Calculated properties

[CHGNet 0.3.0 (machine-learned potential)] B3 aluminum arsenide, uniaxial [001] strain of -2.4%: energy relative to the unstrained cell = 0.521 meV/atom, uniaxial stress, positive in tension = -0.350 GPa
[PBE+D3(BJ)] Ga4Se3S (P3m1), -1.2% biaxial strain in the (0001) plane: energy relative to the unstrained cell = 2.764 meV/atom, mean in-plane stress, positive in tension = -1.461 GPa
[PBE+D3(BJ)] hexagonal AlAsBN (P-6m2, #187), uniaxial [11-20] strain of +2%: energy relative to the unstrained cell = 6.301 meV/atom, uniaxial stress, positive in tension = 6.897 GPa
[PET-OMat-S (machine-learned potential)] ZrRuN2 (R-3m), +2.4% shear strain between [0001] and [1-100]: energy relative to the unstrained cell = 3.727 meV/atom, shear stress = 4.610 GPa
[rev-vdW-DF2] monoclinic Br₂I₂PbSn (Pm, #6), +0.8% (001) biaxial strain: energy relative to the unstrained cell = 0.392 meV/atom, mean in-plane stress, positive in tension = 0.222 GPa
[rev-vdW-DF2] ordered W₀.₅Mo₀.₅STe, free-standing 2D crystal, biaxial in-plane strain ε = +2.4%: energy relative to the unstrained cell = 14.52 meV/atom, mean in-plane stress, positive in tension = 2.825 N/m
[DFT (PBE)] trigonal As₂In₃P (P3m1, #156), +3% (0001) biaxial strain: energy relative to the unstrained cell = 15.63 meV/atom, mean in-plane stress, positive in tension = 3.009 GPa
[EAM (force field)] rhombohedral Co₇Mo₃Ti₃ (R3m, #160), (11-20) plane strained biaxially by +1.5%, remaining dimensions unchanged: energy relative to the unstrained cell = 6.803 meV/atom, mean in-plane stress, positive in tension = 5.127 GPa
[DFT (PBEsol)] monoclinic GeIn₂Na₂S₆ (Cc, #9), uniaxial [001] strain of -0.8%: energy relative to the unstrained cell = 0.229 meV/atom, uniaxial stress, positive in tension = -0.273 GPa
[CHGNet 0.3.0 (machine-learned potential)] orthorhombic ordered Hf₀.₅Ti₀.₅O₂ (Pmn2₁, #31), uniaxial [010] strain of -3%: energy relative to the unstrained cell = 1.817 meV/atom, uniaxial stress, positive in tension = -1.008 GPa
[GFN1-xTB (tight binding)] tetragonal Al₃As₂P (I-4m2, #119), uniaxial [100] strain of -1.5%: energy relative to the unstrained cell = 1.375 meV/atom, uniaxial stress, positive in tension = -1.370 GPa
[PET-OMAD-S (machine-learned potential)] monoclinic HfNbO₈Si₂ (P2, #3), uniaxial [100] strain of -3.6%: energy relative to the unstrained cell = 7.352 meV/atom, uniaxial stress, positive in tension = -6.136 GPa
[MEAM (force field)] Cu3Au-type Pt₃Ti, +0.5% (110) biaxial strain: energy relative to the unstrained cell = 0.867 meV/atom, mean in-plane stress, positive in tension = 1.805 GPa
[PET-OMat-S (machine-learned potential)] monoclinic ordered Mg₀.₅Zn₀.₅O (Cm, #8), uniaxial [100] strain of -2%: energy relative to the unstrained cell = 1.803 meV/atom, uniaxial stress, positive in tension = -2.295 GPa
[DFT (PBE)] rhombohedral ordered In₀.₅Ga₀.₅P₀.₅As₀.₅ (R3m, #160), -1% (0001) biaxial strain: energy relative to the unstrained cell = 2.228 meV/atom, mean in-plane stress, positive in tension = -1.381 GPa
[MACE-MPA-0+D3(BJ) (machine-learned potential)] trigonal ordered W₀.₇₅Mo₀.₂₅S₁.₇₅Se₀.₂₅ (P3m1, #156), uniaxial [1-100] strain of -1%: energy relative to the unstrained cell = 1.392 meV/atom, uniaxial stress, positive in tension = -2.474 GPa